Compound  Space group  Method  Result
BaV4O9  P2/c  r²SCAN+U  mean net atomic charge of Ba from Bader analysis 1.71 e; mean net atomic charge of V from Bader analysis 2.15 e; mean net atomic charge of O from Bader analysis -1.14 e
Y3Ag3Bi4  I-43d  r²SCAN+rVV10  mean net atomic charge of Y from Bader analysis 1.71 e; mean net atomic charge of Ag from Bader analysis -0.75 e; mean net atomic charge of Bi from Bader analysis -0.71 e